Computed values

- Cd₄SO₃ [P6₃mc]: vdW-DF3-opt2 (remark: doubtful: it includes the strain energy of another functional's geometry) excess enthalpy over a mechanical mixture of P63mc CdS and P63mc CdO 23.50 meV atom⁻¹
- Cd₂SO [Pmc2₁]: WC excess enthalpy over a mechanical mixture of P63mc CdS and P63mc CdO 28.09 meV atom⁻¹